YAuSi in #186, (11-20) face, 8.5 Å slab; DFT (PBEsol); vacuum work function: 3.88 eV